First-principles data

At the LAK on r2SCAN geometries level, an In atom (bonded to 5 O; 2.89 Å from the defect) at an O vacancy (charge +2; the missing O was bonded to 2 In and 1 Ga; nearest metals In at 2.0 Å, In at 2.1 Å, Ga at 2.4 Å, In at 2.9 Å and Ga at 3.4 Å) in indium gallium oxide (amorphous, 2 In per 1 Ga) (remark: such values missed their lab check, which had only other elements; a learned potential made the glass; includes a lasting rearrangement of the glass) shows a quadrupole coupling constant C_Q of ¹¹⁵In of 387 MHz.